DFT results

With PBEsol, we obtain for the (110) surface of WP2 (C2/m) (8.7 Å film) a mean NN distance of 2.365 angstrom, a film thickness (nucleus to nucleus) of 7.794 angstrom and a minimum distance between any two atoms of 2.180 angstrom.